Simulation summary

HSE gives monoclinic Al2S2Se2Zn (Pm) a theoretical E_gap of 3.00 eV.

r2SCAN+U shifted to the HSE06 gap gives orthorhombic MnUO4 (manganese uranium oxide) (Imma) a RI (long-wavelength limit) of 2.34, a high-frequency relative permittivity of 5.46, a real part of the complex refractive index at 589 nm of 2.71, an optical anisotropy Δn in the long-wavelength limit of 0.146, a 589 nm birefringence of 0.313 and a direct-transition absorption onset at α = 1 × 10⁴ cm⁻¹ of 2.15 eV.